Simulation summary

crystal, case, method, remark, result
sublimation 1/2 Ce2(OtBu)8(s) → CeC16H36O4(g), "molecular crystal, sp. gr. P21/c, Z(primitive) = 2", PBE0-D4//rev-vdW-DF2, the same calculation in rev-vdW-DF2 missed its lab check on differences between like compounds, static sublimation energy (no vibrations) 138.4 kJ/mol; sublimation enthalpy at 298 K 132.4 kJ/mol
solid La(C13H28N3)3 (C13H28N3 has SMILES CC(C)N=C([N-]C(C)C)N(C(C)C)C(C)C), "molecular crystal, P21/c symmetry, primitive-cell Z = 4, hypothetical structure with the Ce analogue as template", PBE0-D4//rev-vdW-DF2, the same calculation in rev-vdW-DF2 missed its lab check on differences between like compounds, static sublimation energy (no vibrations) 143.3 kJ/mol; sublimation enthalpy at 298 K (estimated as the static energy minus 2RT) 138.4 kJ/mol; D4 dispersion part of the static sublimation energy 187.6 kJ/mol
sublimation Al2(hmds)2(Me)2(NH2)2(s) → Al2(hmds)2(Me)2(NH2)2(g), "molecular crystal, P21/c symmetry, primitive-cell Z = 2, hypothetical structure with the Ga analogue as template", r2SCAN-D4//rev-vdW-DF2, the same calculation in rev-vdW-DF2 missed its lab check on differences between like compounds, static sublimation energy (no vibrations) 140.8 kJ/mol; sublimation enthalpy at 298 K 136.5 kJ/mol; D4 dispersion part of the static sublimation energy 96.4 kJ/mol
solid Tb(C5H4SiMe3)3 (C5H4SiMe3 has SMILES C[Si](C)(C)c1cc[cH-]c1), "molecular crystal of Pbca symmetry, primitive cell containing 8 formula units", r2SCAN+rVV10//rev-vdW-DF2, the same calculation in rev-vdW-DF2 missed its lab check on differences between like compounds, static sublimation energy (no vibrations) 154.6 kJ/mol; sublimation enthalpy at 298 K (estimated as the static energy minus 2RT) 149.7 kJ/mol
sublimation 1/2 Fe2(ptac)4(OEt)2(s) → FeC18F6H25O5(g), P-1 molecular crystal with 1 formula unit in the primitive unit cell, r2SCAN+rVV10//rev-vdW-DF2, the same calculation in rev-vdW-DF2 missed its lab check on differences between like compounds, static sublimation energy (no vibrations) 184.7 kJ/mol; sublimation enthalpy at 298 K (estimated as the static energy minus 2RT) 179.7 kJ/mol
solid Mo(C11H19N2)2(NtBu)Cl2 (C11H19N2 has SMILES CC(C)(C)c1cc(C(C)(C)C)[n-]n1), "P21/c molecular crystal, primitive cell of 4 formula units, disorder represented by an ordered model", r2SCAN+rVV10//rev-vdW-DF2, the same calculation in rev-vdW-DF2 missed its lab check on differences between like compounds, static sublimation energy (no vibrations) 173.2 kJ/mol; sublimation enthalpy at 298 K (estimated as the static energy minus 2RT) 168.2 kJ/mol
solid-phase BiRh(O2CCF3)4, "molecular crystal, C₂ᵥ⁹ (Pna2₁), Z = 4", PBE0-D4//rev-vdW-DF2, the same calculation in rev-vdW-DF2 missed its lab check on differences between like compounds, static sublimation energy (no vibrations) 137.0 kJ/mol; sublimation enthalpy at 298 K (estimated as the static energy minus 2RT) 132.1 kJ/mol; D4 dispersion part of the static sublimation energy 138.7 kJ/mol
solid Ca(C13H25N2)2 (C13H25N2 has SMILES CC(=CC(C)=NC(C)(C)C)[N-]C(C)(C)C), "molecular crystal, space group P21/c, 4 formula units per primitive cell, hypothetical packing copied from the Sr analogue", PBE0-D4//rev-vdW-DF2, the same calculation in rev-vdW-DF2 missed its lab check on differences between like compounds, static sublimation energy (no vibrations) 116.6 kJ/mol; sublimation enthalpy at 298 K (estimated as the static energy minus 2RT) 111.7 kJ/mol; D4 dispersion part of the static sublimation energy 147.9 kJ/mol
solid LiMg(hmds)3, "molecular crystal, sp. gr. P-1, Z(primitive) = 2", r2SCAN+rVV10//rev-vdW-DF2, the same calculation in rev-vdW-DF2 missed its lab check on differences between like compounds, static sublimation energy (no vibrations) 146.3 kJ/mol; sublimation enthalpy at 298 K (estimated as the static energy minus 2RT) 141.4 kJ/mol
solid Os(tmeda)(acac)2, "molecular crystal, P-1 symmetry, primitive-cell Z = 2, hypothetical structure with the Ru analogue as template", rev-vdW-DF2, this method missed its lab check on differences between like compounds; this functional's sublimation energies depend on the pseudopotentials, static sublimation energy (no vibrations) 135.5 kJ/mol; sublimation enthalpy at 298 K (estimated as the static energy minus 2RT) 130.5 kJ/mol; energy to separate the crystal into unrelaxed molecules 141.9 kJ/mol; energy change of a free molecule on relaxing from its shape in the crystal -6.5 kJ/mol
solid W(C14H25N2)2O2 (C14H25N2 has SMILES CC(=NC1CCCCC1)[N-]C1CCCCC1), "molecular crystal, space group Pna21, 4 formula units per primitive cell, hypothetical packing copied from the Mo analogue", PBE0-D4//rev-vdW-DF2, the same calculation in rev-vdW-DF2 missed its lab check on differences between like compounds, static sublimation energy (no vibrations) 156.0 kJ/mol; sublimation enthalpy at 298 K (estimated as the static energy minus 2RT) 151.0 kJ/mol; D4 dispersion part of the static sublimation energy 178.7 kJ/mol
solid Lu(C5H4SiMe3)3 (C5H4SiMe3 has SMILES C[Si](C)(C)c1cc[cH-]c1), "molecular crystal of Pbca symmetry, primitive cell containing 8 formula units", r2SCAN+rVV10//rev-vdW-DF2, the same calculation in rev-vdW-DF2 missed its lab check on differences between like compounds, static sublimation energy (no vibrations) 151.3 kJ/mol; sublimation enthalpy at 298 K (estimated as the static energy minus 2RT) 146.3 kJ/mol
sublimation Ag3(C5ClF6N2)3(s) → Ag3(C5ClF6N2)3(g) (C5ClF6N2 has SMILES FC(F)(F)c1n[n-]c(C(F)(F)F)c1Cl), "molecular crystal, space group Pbca, 8 formula units per primitive cell, an ordered model of a disordered crystal", rev-vdW-DF2, this method missed its lab check on differences between like compounds; this functional's sublimation energies depend on the pseudopotentials, static sublimation energy (no vibrations) 186.9 kJ/mol; sublimation enthalpy at 298 K (estimated as the static energy minus 2RT) 182.0 kJ/mol; energy to separate the crystal into unrelaxed molecules 195.5 kJ/mol; energy change of a free molecule on relaxing from its shape in the crystal -8.6 kJ/mol
sublimation Zr2(C12H22N2Si2)2(NMe2)4(s) → Zr2(C12H22N2Si2)2(NMe2)4(g), "molecular crystal, sp. gr. C2/c, Z(primitive) = 2", r2SCAN-D4//rev-vdW-DF2, the same calculation in rev-vdW-DF2 missed its lab check on differences between like compounds, static sublimation energy (no vibrations) 179.0 kJ/mol; sublimation enthalpy at 298 K (estimated as the static energy minus 2RT) 174.1 kJ/mol; D4 dispersion part of the static sublimation energy 134.1 kJ/mol
solid Cr(C12H15N)(CO)3 (C12H15N has SMILES C=CCN1CC(C)c2ccccc21), "molecular crystal, sp. gr. P21/c, Z(primitive) = 4", rev-vdW-DF2, this method missed its lab check on differences between like compounds; a free molecule wasn't fully relaxed; this functional's sublimation energies depend on the pseudopotentials, static sublimation energy (no vibrations) 127.5 kJ/mol; sublimation enthalpy at 298 K (estimated as the static energy minus 2RT) 122.6 kJ/mol; energy to separate the crystal into unrelaxed molecules 135.7 kJ/mol; energy change of a free molecule on relaxing from its shape in the crystal -8.2 kJ/mol
solid Eu(C2H12B2N)3(thf) (C2H12B2N has SMILES [BH3-][N+]([BH3-])(C)C), "molecular crystal, space group Pca21, 8 formula units per primitive cell, an ordered model of a disordered crystal", r2SCAN+rVV10//rev-vdW-DF2, the same calculation in rev-vdW-DF2 missed its lab check on differences between like compounds, static sublimation energy (no vibrations) 134.6 kJ/mol; sublimation enthalpy at 298 K (estimated as the static energy minus 2RT) 129.7 kJ/mol
solid Sn(C12H28NP2SeTe)2 (C12H28NP2SeTe has SMILES CC(C)P(=[Se])(N=P([Te-])(C(C)C)C(C)C)C(C)C), "molecular crystal, sp. gr. P21/c, Z(primitive) = 4", r2SCAN-D4//rev-vdW-DF2, the same calculation in rev-vdW-DF2 missed its lab check on differences between like compounds, static sublimation energy (no vibrations) 189.5 kJ/mol; sublimation enthalpy at 298 K (estimated as the static energy minus 2RT) 184.6 kJ/mol; D4 dispersion part of the static sublimation energy 134.8 kJ/mol
solid Fe(C17H29)(P5) (C17H29 has SMILES CC(C)(C)c1cc(C(C)(C)C)[c-](C(C)(C)C)c1), "molecular crystal, sp. gr. P21/c, Z(primitive) = 4", r2SCAN+rVV10//rev-vdW-DF2, the same calculation in rev-vdW-DF2 missed its lab check on differences between like compounds, static sublimation energy (no vibrations) 135.6 kJ/mol; sublimation enthalpy at 298 K (estimated as the static energy minus 2RT) 130.7 kJ/mol
solid C6H18Cl2NSbSi2 (SMILES C[Si](C)(C)[N]([Sb]([Cl])[Cl])[Si](C)(C)C), "crystallizing as discrete molecules in P32, with Z = 9 for the primitive cell", r2SCAN-D4//rev-vdW-DF2, the same calculation in rev-vdW-DF2 missed its lab check on differences between like compounds, static sublimation energy (no vibrations) 93.9 kJ/mol; sublimation enthalpy at 298 K (estimated as the static energy minus 2RT) 88.9 kJ/mol; D4 dispersion part of the static sublimation energy 59.1 kJ/mol
the sublimation Ba2(C9H19N4)4(s) → Ba2(C9H19N4)4(g) (C9H19N4 has SMILES CC(=CC(C)=NN(C)C)[N-]N(C)C), "molecular crystal, space group P-1, 1 formula unit per primitive cell", r2SCAN+rVV10//rev-vdW-DF2, the same calculation in rev-vdW-DF2 missed its lab check on differences between like compounds, static sublimation energy (no vibrations) 242.5 kJ/mol; sublimation enthalpy at 298 K 239.1 kJ/mol
sublimation Mg2(tBu)4(s) → Mg2(tBu)4(g), "molecular crystal, sp. gr. P21/c, Z(primitive) = 4", r2SCAN-D4//rev-vdW-DF2, the same calculation in rev-vdW-DF2 missed its lab check on differences between like compounds, static sublimation energy (no vibrations) 112.5 kJ/mol; sublimation enthalpy at 298 K (estimated as the static energy minus 2RT) 107.6 kJ/mol; D4 dispersion part of the static sublimation energy 70.6 kJ/mol
solid C4N4S4Si (SMILES S=C=N[Si](N=C=S)(N=C=S)N=C=S), "molecular crystal, sp. gr. I41/a, Z(primitive) = 8", r2SCAN-D4//rev-vdW-DF2, the same calculation in rev-vdW-DF2 missed its lab check on differences between like compounds, static sublimation energy (no vibrations) 107.6 kJ/mol; sublimation enthalpy at 298 K 103.4 kJ/mol; D4 dispersion part of the static sublimation energy 64.2 kJ/mol
bulk crystalline vanadium acetylacetonate [V(acac)3], "molecular crystal, space group P21/c", r2SCAN+rVV10//rev-vdW-DF2, the same calculation in rev-vdW-DF2 missed its lab check on differences between like compounds, static sublimation energy (no vibrations) 147.5 kJ/mol; sublimation enthalpy at 298 K 142.2 kJ/mol